With r2SCAN+rVV10, we obtain for the reaction O-H* + Si(OMe)4 + H2O → O-Si(OMe)3* + MeOH + H2O (first ligand exchange) on α-cristobalite SiO2(101) with 4.9 single silanols per nm² (1.63 nm² cell) (remark: the saddle covers only part of the step) a H-O distance at the transition state (a bond that the reaction forms, shorter of two) of 1.12 Å, a H-O distance at the transition state (a bond that the reaction forms, longer of two) of 1.25 Å, a TS bond length of the new Si-O bond of 1.86 Å, an interatomic O-H distance at the TS for the shorter of two bonds that break of 1.15 Å, a transition-state O-H bond length, longer of the two bonds broken of 1.32 Å and a TS bond length of the scissile Si-O bond of 1.74 Å.
With r2SCAN+rVV10, we obtain for the reaction Si-H* + Cu(hfac)(vtms) → Si-Cu(vtms)* + Hhfac (ligand exchange on a hydrogen-ended surface; vtms = vinyltrimethylsilane) on H/Si(100)-(2×1) with one H at each end of every dimer (1.18 nm² cell) (remark: crowded by its periodic images) a TS bond length of the new H-O bond of 1.27 Å, a TS bond length of the new Cu-Si bond of 2.29 Å, a TS bond length of the scissile Si-H bond of 1.97 Å, an interatomic Cu-O distance at the TS for the shorter of two bonds that break of 1.96 Å, a transition-state Cu-O bond length, longer of the two bonds broken of 2.89 Å and a lower bound for the imaginary frequency ν‡ at the saddle point of 1115 1/cm.